DFT results

When BaB2O3F2 (P31m) is calculated with HSE, the mean electron mass is 1.35 electron masses.
We ran r2SCAN+D3(BJ) on CH7Ga3O (P-1) (remark: doubtful) and found that its mean electron mass is 4.12 electron masses.
We ran TASK on CrO (P42/mmc) (-2.4% biaxial strain in the (001) plane) and found that its mean electron mass is 0.91 electron masses.
We ran rev-vdW-DF2 on CaBr2 (R-3m) and found that its mean electron mass is 0.86 electron masses.
When AlS (aluminium monosulfide) (Pnnm) is calculated with LDA, the mean electron mass is 0.94 electron masses.
We ran r2SCAN+D3(BJ) on HfPt2SSe5 (Cm) and found that its mean electron mass is 0.41 electron masses.
We ran rVV10 on C2F2O4Xe (C2/m) (external pressure of 1 GPa) and found that its mean electron mass is 2.11 electron masses.
We ran MVS on N9P (R-3) and found that its mean electron mass is 1.82 electron masses.
We ran r²SCAN on ZnMn2TiO6 (R3) and found that its mean electron mass is 2.20 electron masses.
We ran r²SCAN on C9H7N3 (P-1) and found that its mean electron mass is 1.72 electron masses.
When C10H2I2O2S2 (P21/c) (external pressure of 3 GPa) is calculated with r2SCAN+D4, the mean electron mass is 2.22 electron masses.
When CuFeBr2I2 (P1) (+2% biaxial strain in the (010) plane) is calculated with GGA-PBEsol, the mean electron mass is 3.35 electron masses.
When AsNa6PS8 (Pm) (uniaxial strain ∥ [001]: -1%) is calculated with SG4 (remark: doubtful), the mean electron mass is 1.96 electron masses.
When Br2Cl2K2Zn (I4/mmm) is calculated with vdW-DF-cx, the mean electron mass is 0.48 electron masses.
When Cu2Lu2PbSrTe6 (Amm2) is calculated with GGA-PBEsol (remark: doubtful: two programs disagree under PBEsol), the mean electron mass is 0.45 electron masses.
We ran rev-vdW-DF2 on CdI2-type silicon(IV) sulfide and found that its mean electron mass is 0.37 electron masses.
We ran rVV10 on Xe (Im-3m) (+2.4% shear strain between [001] and [110]) and found that its mean electron mass is 0.36 electron masses.
When PF3 (P63) (at 2 GPa) is calculated with MVS (remark: doubtful), the mean electron mass is 1.97 electron masses.
We ran mBJ on AsMgO8PSr2 (R3m) and found that its mean electron mass is 0.52 electron masses.
We ran rVV10 on C6F6 (P21/c) and found that its mean electron mass is 0.67 electron masses.
We ran HSE on Cl2GaI2Y (P-1) (remark: doubtful) and found that its mean electron mass is 1.31 electron masses.
When CdCl6CsIn (P312) is calculated with HSE, the mean electron mass is 0.61 electron masses.
We ran GAM on ScCsTe2O8 (P-3m1) and found that its mean electron mass is 0.58 electron masses.
We ran r2SCAN+D3(BJ) on C16H11BrO (P21/c) (external pressure of 1 GPa) (remark: doubtful) and found that its mean electron mass is 7.64 electron masses.